DFT results

When HfCs2Cl2I4 (C2/m) is calculated with r2SCAN+D3(BJ) (remark: doubtful), the mean electron mass is 1.54 m_e.

We ran GGA-PBEsol on Al2InSbAs2 (Cm) and found that its mean electron mass is 0.06 m_e.